DFT results

Within PBEsol, Hg3Sb in No. 47 (at p = 4 GPa) is found to have an electronic density of states near the Fermi level (within about 0.2 eV) of 0.421 states/eV per atom and a mean Fermi velocity ⟨v_F⟩ of 9.411 10⁵ m/s.
Within PW91, Sr2CuO3 in No. 71 (keeping the Ca2CuO3 lattice) is found to have an electronic density of states near the Fermi level (within about 0.2 eV) of 0.106 states/eV per atom.